Calculated properties

| Compound | Space group | Case | Theory | Remark | Result |
|---|---|---|---|---|---|
| W₂MoCo₂Ni₇ | C2/m | - | r2SCAN | - | DOS near E_F (about ±0.4 eV) 0.945 states/eV per atom |
| Fe₅Pt₄Ni₄ | I4/m | P = 2 GPa | BEEF-vdW | - | DOS near E_F (about ±0.4 eV) 1.003 states/eV per atom; spin polarization around the Fermi energy -49.21 %; maximum spin magnetic moment on a single atom 2.808 Bohr magnetons |
| HfNb₁₁ | Immm | - | PBEsol | - | DOS near E_F (about ±0.4 eV) 1.401 states/eV per atom |
| MnCd₂Bi₃S₆ | C2/m | - | r2SCAN | not the ground state | DOS near E_F (about ±0.4 eV) 0.376 states/eV per atom; spin polarization around the Fermi energy 4.73 %; maximum spin magnetic moment on a single atom 3.007 Bohr magnetons |
| Ba2CoB2O6 | R-3m | - | SOGGA | - | DOS near E_F (about ±0.4 eV) 0.335 states/eV per atom; spin polarization around the Fermi energy -99.86 %; maximum spin magnetic moment on a single atom 2.574 Bohr magnetons |
| Hf₄S₅Te₃ | P3m1 | - | rev-vdW-DF2 | - | DOS near E_F (about ±0.4 eV) 0.280 states/eV per atom |
| WSn₃S₄Te₄ | P6̄m2 | lattice parameters set to WMo₃S₄Te₄ values | v2-sregTM | - | DOS near E_F (about ±0.4 eV) 0.428 states/eV per atom |
| Ta₅NbMo₆ | Immm | (100)-plane biaxial strain: -1.5% | PBEsol | - | DOS near E_F (about ±0.4 eV) 0.681 states/eV per atom; E_strained − E_unstrained 8.566 meV atom⁻¹; mean in-plane normal stress in the tension-positive convention -5.675 GPa |
| La4SiSbTe2 | Imma | - | r2SCAN | - | DOS near E_F (about ±0.4 eV) 0.366 states/eV per atom |
| SbGaN2 | P-3m1 | - | optPBE-vdW | - | DOS near E_F (about ±0.4 eV) 0.184 states/eV per atom |
| W2Zr2S5Se3 | P3m1 | - | HSE06 | - | DOS near E_F (about ±0.4 eV) 0.210 states/eV per atom |
| Zr₈Ru₃Pd | P4/mmm | - | PBEsol | - | DOS near E_F (about ±0.4 eV) 0.863 states/eV per atom; shear modulus (VRH average) 62.84 GPa; isotropic Young's modulus in the Voigt–Reuss–Hill (VRH) scheme 164.8 GPa; C11 256.2 GPa; C12 99.78 GPa; C13 104.8 GPa |
| PdSiTe | Pca2₁ | - | TM | doubtful: the average over energy may be far from the value at the Fermi level itself, and can even change the other way | DOS near E_F (about ±0.4 eV) 0.212 states/eV per atom |
| Fe₂OTeCl₂ | Pmmn | P = 1 GPa | v2-sregTM | - | DOS near E_F (about ±0.4 eV) 0.521 states/eV per atom; spin polarization around the Fermi energy -17.65 %; maximum spin magnetic moment on a single atom 3.454 Bohr magnetons |
| Pt8Cu3AgGa4 | Immm | - | MS-B86bl | - | DOS near E_F (about ±0.4 eV) 0.267 states/eV per atom |
| Mg₄NiPtS₈ | C2/m | ε_[100] = -0.8%, uniaxial | LDA | doubtful: the average over energy may be far from the value at the Fermi level itself, and can even change the other way | DOS near E_F (about ±0.4 eV) 0.405 states/eV per atom |
| Fe₆Al₅Ge | Cmmm | - | PBEsol | - | DOS near E_F (about ±0.4 eV) 1.075 states/eV per atom; spin polarization around the Fermi energy -47.11 %; maximum spin magnetic moment on a single atom 0.691 Bohr magnetons |
| Mo₁₀Si₆C | P3̄1m | - | r2SCAN | - | DOS near E_F (about ±0.4 eV) 0.748 states/eV per atom |
| V2MoS8 | Cmm2 | - | PBEsol | - | DOS near E_F (about ±0.4 eV) 0.375 states/eV per atom |
| Sn₃Si₃C₄Ge₂ | P3m1 | P = 4 GPa | rVV10 | - | DOS near E_F (about ±0.4 eV) 0.138 states/eV per atom |
| Ti₈CoIr | P2₁/m | +2.25% shear, axes [001] and [100] | rVV10 | - | DOS near E_F (about ±0.4 eV) 1.312 states/eV per atom |
| Lu₄Sb₂BiAs | R3̄m | R3̄m ordered phase, 20% dissimilar pairs | PBEsol | - | DOS near E_F (about ±0.4 eV) 0.178 states/eV per atom; energy per atom referenced to the R3̄m-ordered phase with 40% unlike pairs 1.232 meV atom⁻¹ |
| Pt₅Cu₇ | Cmmm | lattice parameters set to Ni₅Cu₇ values | BEEF-vdW | - | DOS near E_F (about ±0.4 eV) 0.514 states/eV per atom |
| W₂TiVO₈ | Cmmm | - | r²SCAN-L | not the ground state | DOS near E_F (about ±0.4 eV) 0.329 states/eV per atom; spin polarization around the Fermi energy 35.31 %; maximum spin magnetic moment on a single atom 1.818 Bohr magnetons |